amorphous InGaZnO4 of low density (5.24 g/cm³), Zn atom (bonded to 4 O; 3.28 Å from the defect) at an O vacancy (charge +2; the missing O was bonded to 3 In and 1 Zn; nearest metals In at 2.4 Å, In at 2.6 Å, Zn at 2.8 Å, In at 3.2 Å and Zn at 3.3 Å) / LAK on r2SCAN geometries (remark: such values missed their lab check; a learned potential made the glass; includes a lasting rearrangement of the glass) / electric quadrupole interaction constant C_Q(⁶⁷Zn): -20.7 MHz
non-crystalline Ga-Zn oxide of metal composition Ga:Zn = 1:1, Zn atom (bonded to 4 O; 3.67 Å from the defect) at an O vacancy (charge 0; the missing O was bonded to 3 Ga; nearest metals Ga at 1.5 Å, Ga at 1.7 Å, Ga at 2.7 Å, Zn at 3.1 Å and Zn at 3.2 Å) / HSE06 on r2SCAN geometries (remark: such values missed their lab check; a learned potential made the glass) / electric quadrupole interaction constant C_Q(⁶⁷Zn): 16.8 MHz
amorphous oxide with a metal composition of In:Ga:Zn = 1:1:4, Zn atom (bonded to 4 O at 1.90 to 2.03 Å) (the higher in coupling of 2 such), quenched, defect-free, sample ID 3 / r²SCAN (remark: such values missed their lab check; a learned potential made the glass) / electric quadrupole interaction constant C_Q(⁶⁷Zn): 19.5 MHz / asymmetry η_Q of the quadrupole coupling tensor: 0.63
non-crystalline In-Zn oxide of metal composition In:Zn = 1:2, Zn atom (bonded to 4 O and 1 H; to 4 O without the defect; 1.72 Å from the defect) at an O vacancy holding two H (charge 0; as two H on metals; the missing O was bonded to 2 In and 2 Zn; nearest metals Zn at 1.9 Å, In at 2.1 Å, In at 2.2 Å, Zn at 3.0 Å and Zn at 3.3 Å) / LAK on r2SCAN geometries (remark: such values missed their lab check; a learned potential made the glass) / electric quadrupole interaction constant C_Q(⁶⁷Zn): -16.9 MHz
non-crystalline Ga-Zn oxide of metal composition Ga:Zn = 1:2, Zn atom (bonded to 4 O; 3.54 Å from the defect) at an O vacancy (charge 0; the missing O was bonded to 2 Ga and 1 Zn; nearest metals Ga at 1.6 Å, Ga at 1.6 Å, Zn at 2.9 Å, Zn at 3.4 Å and Zn at 3.4 Å) / r²SCAN (remark: such values missed their lab check; a learned potential made the glass; includes a lasting rearrangement of the glass) / electric quadrupole interaction constant C_Q(⁶⁷Zn): 36.3 MHz / asymmetry η_Q of the quadrupole coupling tensor: 0.42
non-crystalline In-Zn oxide of metal composition In:Zn = 1:3, Zn atom (bonded to 4 O; 3.75 Å from the defect) at interstitial H (charge +1; as a hydroxyl; nearest metals Zn at 2.1 Å, Zn at 2.4 Å, In at 2.6 Å, In at 2.7 Å and Zn at 2.7 Å) / LAK on r2SCAN geometries (remark: such values missed their lab check; a learned potential made the glass; includes a lasting rearrangement of the glass) / electric quadrupole interaction constant C_Q(⁶⁷Zn): 15.4 MHz
amorphous oxide with a metal composition of In:Ga:Zn = 2:2:1, Zn atom (bonded to 4 O at 1.92 to 1.98 Å), quenched, defect-free, sample ID 1 / HSE06 on r2SCAN geometries (remark: such values missed their lab check; a learned potential made the glass) / electric quadrupole interaction constant C_Q(⁶⁷Zn): 13.9 MHz
amorphous oxide with a metal composition of In:Ga:Zn = 1:3:6, Zn atom (bonded to 4 O; to 5 O without the defect; 2.49 Å from the defect) at an O vacancy (charge 0; the missing O was bonded to 1 Ga and 3 Zn; nearest metals Zn at 2.1 Å, Zn at 2.1 Å, Zn at 2.5 Å, Ga at 2.6 Å and Ga at 3.1 Å) / LAK on r2SCAN geometries (remark: such values missed their lab check; a learned potential made the glass) / electric quadrupole interaction constant C_Q(⁶⁷Zn): 27.9 MHz
amorphous In-Zn oxide (In:Zn = 1:1), Zn atom (bonded to 4 O at 1.92 to 2.05 Å) (the lower in coupling of 2 such), defect-free, quenched sample 2 / r²SCAN (remark: such values missed their lab check; a learned potential made the glass) / electric quadrupole interaction constant C_Q(⁶⁷Zn): -21.9 MHz / asymmetry η_Q of the quadrupole coupling tensor: 0.22
amorphous oxide with a metal composition of In:Ga:Zn = 1:1:2, Zn atom (bonded to 4 O at 1.96 to 2.11 Å), quenched, defect-free, sample ID 6 / HSE06 on r2SCAN geometries (remark: such values missed their lab check; a learned potential made the glass) / electric quadrupole interaction constant C_Q(⁶⁷Zn): 26.3 MHz